DFT-r2SCAN predicts that an H atom (neighbours Ga at 1.59 Å (which has 3 O), Zn at 1.84 Å (4 O); nearest O at 2.49 and 2.59 Å) at an O vacancy holding one H (charge -1; as H on metal; the missing O was bonded to 2 Ga and 2 Zn; nearest metals Zn at 1.3 Å, Zn at 1.6 Å, Ga at 2.3 Å, In at 2.8 Å and Ga at 3.2 Å) in InGaZnO4 quenched into the amorphous state at 3 K ps⁻¹ (remark: such values missed their lab check, which had only other elements; a learned potential made the glass; it may ionize in a larger cell; metals trap two of the electrons, and in HSE06 such forms are almost never as stable as charge +1) has a quadrupole coupling C_Q of ²H of 0.086 MHz and a field-gradient asymmetry η of 0.05.